Simulation summary

DFT-LDA gives a neutral missing tungsten atom in NbS3TeW (P3m1) (under +0.8% of biaxial strain in the (0001) plane (on the ordered crystal's own axes), 24-atom cell, from the pure elements) (remark: doubtful: it includes the strain energy of another functional's geometry) a defect formation energy of 3.46 eV. SevenNet-0 (machine-learned potential) gives a neutral missing fluorine atom (site 3 of 4) in BaCuF4 (Cmc21) (24-atom cell, from the pure elements) a defect formation energy of 2.52 eV. MACE-MPA-0 (machine-learned potential) predicts that a neutral missing phosphorus atom (site 4 of 6) in Al7AsP6 (Cm) (42-atom cell, from the pure elements) has a defect formation energy of 3.53 eV. PBE+D3(BJ) gives a neutral missing gallium atom in Al2As2GaP (Imm2) (30-atom cell, from the pure elements) (remark: doubtful: it includes the strain energy of another functional's geometry) a defect formation energy of 4.39 eV. GGA-PBEsol predicts that a neutral N vacancy (site 2 of 4) in Ge2SiN4 (Cc) (28-atom cell, from the pure elements) has a defect formation energy of 3.26 eV. GGA-PBEsol predicts that a neutral missing copper atom in AlCuTi2 (Pmmm) (32-atom cell, from the pure elements) has a defect formation energy of 2.15 eV. PBEsol+D3(BJ) predicts that the neutral oxygen self-interstitial in GeO4Si (P21) (24-atom cell, from the pure elements) (remark: doubtful: it includes the strain energy of another functional's geometry) has a defect formation energy of 1.27 eV. SCAN gives a neutral missing molybdenum atom (site 2 of 2) in Mo2S7SeTa2 (P3m1) (36-atom cell, from the pure elements) (remark: doubtful: it includes the strain energy of another functional's geometry) a defect formation energy of 6.11 eV. SevenNet-0 (machine-learned potential) predicts that the neutral hydrogen interstitial in polar orthorhombic HfO2 (Pca21) (24-atom cell, O-rich) has a defect formation energy of 1.64 eV. GGA-PBE predicts that a neutral missing silicon atom in C2SiTi (P3m1) (36-atom cell, from the pure elements) (remark: doubtful: it includes the strain energy of another functional's geometry) has a defect formation energy of 4.89 eV. GGA-PBEsol gives a neutral missing indium atom in GaInN2 (P3m1) (36-atom cell, from the pure elements) a defect formation energy of 6.22 eV. r²SCAN predicts that a neutral germanium antisite on the carbon site (next to 2 Ge and 2 Si) in C2GeSi (P-4m2) (32-atom cell, from the pure elements) has a defect formation energy of 4.14 eV. GGA-PBE predicts that a neutral missing gallium atom (site 2 of 5) in AlGa5N6 (Cm) (36-atom cell, from the pure elements) (remark: doubtful: it includes the strain energy of another functional's geometry) has a defect formation energy of 7.37 eV. PW91 gives a neutral tin antisite on the silicon site (site 3 of 3) in C2SiSn (P3m1) (36-atom cell, from the pure elements) (remark: doubtful: it includes the strain energy of another functional's geometry) a defect formation energy of 1.71 eV. r²SCAN predicts that a neutral missing lithium atom in CaLiP (P31m) (27-atom cell, from the pure elements) has a defect formation energy of 2.30 eV. PW91 gives the neutral indium self-interstitial in AlGaIn2N4 (Pm) (32-atom cell, from the pure elements) (remark: doubtful: it includes the strain energy of another functional's geometry) a defect formation energy of 8.76 eV.